Computed values

formula; space group; functional; bulk modulus K [GPa]
TaSi; Fm-3m; r²SCAN; 170
CdInAlO4; R3m; MACE-MPA-0+D3(BJ) (machine-learned potential); 151
GeC3Si6; Cm; SevenNet-0 (machine-learned potential); 109
Ga2AlAs2Sb; P3m1; GGA-PBE; 57